DFT results

According to r2SCAN, Zn2SnCdTe4 (C2/m) (biaxially strained by +3% in the (010) plane, cell otherwise fixed) (remark: doubtful: two programs disagree under PBEsol) has an E_strain of 17.08 meV atom⁻¹.

At the PBEsol level, PdCo4Fe (P3m1) shows a wavenumber of the lowest-lying optical phonon at the Brillouin zone centre (negative if imaginary) of -44.97 cm-1.